Calculated properties

orthorhombic CuGeO3 in Pmma
functional: r²SCAN+D3(BJ)
remark: not the ground state
longest O bond length in the first coordination shell: 1.933 angstrom

Al2ZrO5 in Cmcm, -0.5% biaxial strain in the (001) plane
functional: DFT-r2SCAN
longest O bond length in the first coordination shell: 2.261 angstrom
strain component in the direction normal to (001): 0.576 %

Zr₂P₂O in No. 12, under biaxial strain of -2% in the (100) plane
functional: DFT-r2SCAN
longest O bond length in the first coordination shell: 2.133 angstrom
strain component in the direction normal to (100): 1.321 %

Rb2Zn2OSe2 in C2/m, -1% uniaxial strain along [100]
functional: DFT-r2SCAN
longest O bond length in the first coordination shell: 1.883 angstrom
mean lateral strain ε_lat: 0.249 %

ScSbO₄ in No. 65, under biaxial strain of -1% in the (010) plane
functional: DFT-r2SCAN
longest O bond length in the first coordination shell: 2.163 angstrom
strain component in the direction normal to (010): 0.378 %

fergusonite lutetium niobate in No. 15, under biaxial strain of -1% in the (001) plane
functional: DFT-HSE06
longest O bond length in the first coordination shell: 1.922 angstrom
strain component in the direction normal to (001): 0.864 %

Y₂AlInO₆ in No. 8, under biaxial strain of -3% in the (100) plane
functional: DFT-HSE06
longest O bond length in the first coordination shell: 2.338 angstrom
strain component in the direction normal to (100): 3.003 %

AuBiOTe in No. 67, P = 1.5 GPa
functional: DFT-HSE06
longest O bond length in the first coordination shell: 2.357 angstrom
volumetric change: -1.845 %

MnPd₂PtO₆ in No. 65
functional: DFT-r2SCAN
longest O bond length in the first coordination shell: 2.139 angstrom

NaO3 in P21, -0.5% uniaxial strain along [001]
functional: DFT-r2SCAN
longest O bond length in the first coordination shell: 1.352 angstrom
mean lateral strain ε_lat: 0.189 %

SnHfSiGeO₇ in No. 1
functional: DFT-r2SCAN
longest O bond length in the first coordination shell: 1.766 angstrom

MgZn₃O₄ in No. 65
functional: DFT-r2SCAN
longest O bond length in the first coordination shell: 2.152 angstrom

Nb₂MoO₈ in No. 1
functional: DFT-r2SCAN
longest O bond length in the first coordination shell: 2.180 angstrom

Sr₂Bi₂O₇ in No. 74, -0.8% [001] uniaxial strain
functional: DFT-HSE06
longest O bond length in the first coordination shell: 2.131 angstrom
mean lateral strain ε_lat: 0.198 %